Simulation summary

Co substituting for Si at the (211) twin boundary in C11b MoSi<sub>2</sub>, area per solute atom of 0.85 nm² / RPBE (remark: not checked against measurements; the solute relaxes over 1 Å off that site) / energy of the solute at its most stable segregation site minus that on a substitutional site in bulk MoSi<sub>2</sub> -2.15 eV